{"formula": "Ge1 O3 Pb1", "sg": "R-3, rhombohedral", "xc": "r²SCAN", "electron band mass [m_e]": 0.93}
{"formula": "GaAs-on-Ga3InAs4 stack (Ga3InAs4 strain +1%, cation-first sequence)", "xc": "GGA-PBEsol", "magnitude of the barrier-layer strain ε_b [%]": 2.90}
{"formula": "Cl4 Cs2 Sn1", "sg": "Fmm2, orthorhombic", "xc": "r²SCAN+rVV10", "cell volume per atom [A^3/atom]": 37.1}
{"formula": "LaRhSi", "sg": "P213", "case": "(210) surface", "xc": "PET-MAD", "adsorption energy of intact N2 from a machine-learned potential, with geometries optimized by the same potential [eV]": -1.17}